Within PBEsol on HSE06 geometries, Hf on Ga's site with added H (charge +2; 2.3 Å into the amorphous InGaZnO4 from the interface; nearest its centre are O at 1.1 Å, H at 1.4 Å and Hf at 1.4 Å) in a stack of amorphous InGaZnO4 with an amorphous HfO2 overlayer (remark: atoms' shifts narrowly missed their lab check; one small model of the interface; includes a wider rearrangement of the stack) is found to have a defect-induced initial-state ΔEB(In 3d) for one atom at a distance of 2.9 Å from the defect center of 0.37 eV, a defect-induced initial-state ΔEB(O 1s) for one atom at a distance of 3.2 Å from the defect center of 0.23 eV, a defect-induced initial-state ΔEB(In 3d) for one atom at a distance of 3.3 Å from the defect center of 0.41 eV, a defect-induced initial-state ΔEB(Zn 2p) for one atom at a distance of 3.3 Å from the defect center of 0.58 eV, a defect-induced initial-state ΔEB(In 3d) for one atom at a distance of 3.5 Å from the defect center of 0.51 eV and a defect-induced initial-state ΔEB(O 1s) for one atom at a distance of 3.5 Å from the defect center of 0.39 eV.
Within PBEsol on HSE06 geometries, W on In's site with added H (charge +3; spin moment 1 μB; 7.0 Å into the amorphous In3GaZn2O8 from the interface; nearest its centre are O at 1.0 Å, H at 1.5 Å and W at 1.5 Å) in a stack of amorphous In3GaZn2O8 with an amorphous Al2O3 overlayer (remark: atoms' shifts narrowly missed their lab check; one small model of the interface; includes a wider rearrangement of the stack) is found to have a defect-induced chemical shift of the indium 3d binding energy (initial state, one atom, 2nd highest value among 3 environments at 2.8 Å from the defect centre) of 0.93 eV, an initial-state In 3d core-electron binding energy shift (ΔCEBE) induced by the defect on one atom lying 2.8 Å from its centre, the highest in value of 3 classes at that radius of 1.00 eV, a defect-induced initial-state O 1s binding-energy shift for one atom 2.9 Å from the defect center (lower-valued of 2 site types at that distance) of 0.67 eV, a change in O 1s binding energy on introducing the defect (initial-state model, single atom, higher in value of 2 kinds of site 2.9 Å from the defect centre) of 1.60 eV, a defect-induced initial-state ΔEB(Zn 2p) for one atom at a distance of 3.4 Å from the defect center of 1.13 eV and a defect-induced initial-state ΔEB(O 1s) for one atom at a distance of 3.4 Å from the defect center of 0.85 eV.
Within PBEsol on HSE06 geometries, Al on Zn's site with added H (charge +2; 3.6 Å into the amorphous InGaZn4O7 from the interface; nearest its centre are Al at 1.4 Å, H at 1.4 Å and O at 1.7 Å) in a stack of amorphous InGaZn4O7 with an amorphous HfO2 overlayer (remark: atoms' shifts narrowly missed their lab check; one small model of the interface) is found to have a defect-induced initial-state ΔEB(In 3d) for one atom at a distance of 2.9 Å from the defect center of 0.38 eV, a defect-induced initial-state ΔEB(Zn 2p) for one atom at a distance of 2.9 Å from the defect center of 0.21 eV, a defect-induced initial-state ΔEB(O 1s) for one atom at a distance of 3.1 Å from the defect center of 0.48 eV, a defect-induced initial-state ΔEB(O 1s) for one atom at a distance of 3.3 Å from the defect center of 0.21 eV, a defect-induced initial-state ΔEB(Ga 2p) for one atom at a distance of 3.4 Å from the defect center of 0.52 eV and a defect-induced initial-state ΔEB(Zn 2p) for one atom at a distance of 3.6 Å from the defect center of 0.48 eV.